DFT results

Crystal; Space group; Functional; Remark; Bulk over shear modulus; Longitudinal sound speed [km/s]; Transverse sound speed [km/s]; Mean sound speed [km/s]; Debye temperature [K]; Minimum lattice thermal conductivity [W/(m K)]
Zr4Zn2N; Fd-3m; r2SCAN; metallic, and in good metals electrons carry most of the heat; 2.43; 5.46; 2.82; 3.15; 364; 0.93
MgCuAuAl; F-43m; r2SCAN; metallic, and in good metals electrons carry most of the heat; 3.12; 4.35; 2.06; 2.32; 278; 0.77
MgZr₆In; P4/mmm; r2SCAN; metallic, and in good metals electrons carry most of the heat; 1.83; 4.95; 2.78; 3.10; 327; 0.74
SrHfSi₂O₇; C2; r2SCAN; -; 2.13; 6.78; 3.65; 4.07; 518; 1.4
kappa-Co₃AlC; -; r2SCAN; metallic, and in good metals electrons carry most of the heat; 1.83; 7.45; 4.19; 4.66; 638; 1.9
TiCo₆Al₅; Cmmm; r2SCAN; metallic, and in good metals electrons carry most of the heat; 1.45; 7.34; 4.40; 4.87; 638; 1.7
CsTe₂O₆; R-3m; r2SCAN; -; 1.56; 6.16; 3.62; 4.01; 477; 1.2
PbNi₃(P₂O₇)₂; P2₁/c; r²SCAN+U; -; 1.88; 6.15; 3.43; 3.82; 505; 1.4
RbPu2Br6; P-31m; r²SCAN+rVV10; -; 3.38; 1.99; 0.92; 1.03; 91; 0.18
ordered Mg₀.₅Hg₀.₅Te; Pmn2₁; r²SCAN+rVV10; -; 3.10; 3.15; 1.49; 1.68; 154; 0.32
BaSn₂Sb₂; R-3m; r²SCAN+rVV10; -; 1.44; 3.51; 2.11; 2.33; 214; 0.41
LaPdCuAl2; P4/nmm; r2SCAN; metallic, and in good metals electrons carry most of the heat; 2.88; 4.63; 2.26; 2.53; 282; 0.71
Co₂Ir; Cm; r2SCAN; metallic, and in good metals electrons carry most of the heat; 2.18; 5.47; 2.92; 3.26; 422; 1.2
Ag3MnCr8S16; R3m; r2SCAN; metallic, and in good metals electrons carry most of the heat; 3.57; 5.37; 2.43; 2.73; 307; 0.81
Ba2Cu2O5; Pna21; r2SCAN; -; 2.34; 3.65; 1.90; 2.13; 247; 0.63
BiTeCl; P6₃mc; r²SCAN+rVV10; -; 1.84; 2.55; 1.43; 1.59; 148; 0.29
Ba₂YCu₂CoO₇; Pmmm; r²SCAN+U; -; 1.93; 5.68; 3.14; 3.50; 439; 1.2
V₃Te₄; P6₃/m; r²SCAN+rVV10; metallic, and in good metals electrons carry most of the heat; 1.39; 3.53; 2.14; 2.36; 238; 0.49
AgIn2AsTe2; I-4m2; r²SCAN+rVV10; -; 2.96; 3.50; 1.69; 1.90; 179; 0.38
C₄H₂CsN₃O₄; P2₁/c; r²SCAN+rVV10; -; 2.53; 3.46; 1.76; 1.97; 256; 0.74
ordered ScMg₀.₂₅Zn₀.₇₅; P4/mmm; r2SCAN; metallic, and in good metals electrons carry most of the heat; 1.65; 5.46; 3.16; 3.51; 386; 0.90
CaMnRuAs₂; I-4m2; r2SCAN; metallic, and in good metals electrons carry most of the heat; 2.61; 4.23; 2.13; 2.39; 269; 0.67
TiCoZnAl; F-43m; r2SCAN; metallic, and in good metals electrons carry most of the heat; 2.04; 6.09; 3.32; 3.70; 465; 1.3
LaMg₉Zn₃; C2/m; r2SCAN; metallic, and in good metals electrons carry most of the heat; 1.29; 5.41; 3.34; 3.68; 396; 0.88